First-principles data

With PBEsol on rescaled r²SCAN geometries, we obtain for a free-standing 1.04 nm diameter [100] nanowire of titanium disilicide (TiSi2) [Cmcm, No. 63] (21 atoms per repeat, as Ti7Si14, 300 K, current along the wire) (remark: not checked against measurements) a ballistic conductance of 5.80 G₀, a ballistic conductance per cross-sectional area of 0.539 ×10¹⁵ S/m², a ratio to the bulk's ballistic conductance per area of 1.42 and a ratio to the bulk's conductivity (at the same constant relaxation time) of 1.09.